Calculated properties

crystal, case, theory, remark, stable charge state at the VBM of Si0.25Ge0.75 [e], stable charge q at the Si0.25Ge0.75 conduction-band edge Fermi level position [e]
Si vacancy near the SiO2 interface with fully relaxed (001)-oriented Si0.25Ge0.75, "1.0 Å into the Si0.25Ge0.75 from interface 1, at a site bonded to 1 Ge + 1 O + 2 Si", r2SCAN, one site in one model; shallow levels aren't counted; a nearby site is lower; a lower state of another sort isn't counted; includes a wider rearrangement of the stack; its rebonding leaves an atom further out short of a bond, 0.00, -2